First-principles data

AlPtHf (Pnma, #62); r2SCAN meta-GGA; net magnetic moment μ: 0.0 μ_B/atom
VAlO₄ (I-4, #82); r2SCAN meta-GGA; density ρ: 1.93 g/cc; decomposition energy ΔEd (compound minus competing phases): 39 meV atom⁻¹; E_coh: 6.09 eV per atom